Simulation summary

When an In atom (in C2H6In; bonded to 2 C, and to 2 S of the surface) of the adsorbed product of the step S-H* + InMe3 → S-InMe2* + CH4 on SH- and H-passivated Ge(100)-2×1 (one of each per dimer, SH lining one side of the row and H the other) (adsorbed at a surface density of 0.78 × 10¹⁴ per cm²) is calculated with r2SCAN+rVV10 (remark: the product may have lower forms), the length of the shortest indium–carbon bond is 2.15 Å, the In-C bond length (max) is 2.16 Å, the shortest adsorbate–surface In–S distance is 2.51 Å, the longest In–S(surf) bond length is 2.78 Å and the z − z(top heavy atom of the adsorbate-free surface) is 1.3 Å.